SiH$_3$SiH$_2$_ad on the molybdenum (110) facet already bearing Cp ligands at a surface density of 2.3 nm⁻², 1.75 nm² surface supercell | rev-vdW-DF2 (remark: an adsorbate has partly split; an adsorbed state may be short-lived) | minimum adsorbate–surface Si–Mo distance: 2.50 angstrom | minimum adsorbate–surface H–Mo distance: 1.84 angstrom | longest Si–H bond in the adsorbed species: 1.72 angstrom | Si–Si bond distance in the adsorbate: 2.82 angstrom